Calculated properties

crystal, space group, system, functional, remark, result
ZrAuPdAl, "F-43m, No. 216", -, DFT (PBEsol), -, Poisson's ratio (Voigt–Reuss–Hill average) 0.465; polycrystalline longitudinal sound velocity 4.117 km s⁻¹; aggregate shear-wave velocity VS 1.052 km s⁻¹; Debye temperature from elastic constants 139.2 K
Bi2RuAlO6, "R-3, No. 148", -, TM, -, magnetization M 0.1 μB per atom
KSmSe2, "R-3m, No. 166", -, r2SCAN+SOC, -, electronic DOS in a window of about ±0.2 eV centered on the Fermi energy 0.690 states/eV per atom; largest atomic spin magnetic moment 5.000 μ_B; maximum absolute local orbital moment 0.517 μ_B
Cd2SnGeN4, "I-4, No. 82", in the unit cell of Zn2SnGeN4, HSE06 hybrid DFT, without LO-TO splitting, highest Γ-point phonon frequency 888 cm^-1
BaPbLu4O8, "Amm2, No. 38", "biaxial ε∥ = -1.5%, (001) plane", r2SCAN meta-GGA, without LO-TO splitting, highest Γ-point phonon frequency 601 cm^-1
TiMo3S4Te4, "P3m1, No. 156", -, rVV10, -, C33 51.63 GPa; C44 10.27 GPa; Poisson's ratio (Voigt–Reuss–Hill average) 0.296
Ga2Al3P3Bi2, Imm2, -, r2SCAN meta-GGA, -, computed electronic band gap 0.6 eV
AgAlS2, "R-3m, No. 166", -3.6% uniaxial strain parallel to [1-100], DFT (PBEsol), -, lowest Γ-point phonon frequency excluding acoustic modes (imaginary reported as negative) 63.08 cm^-1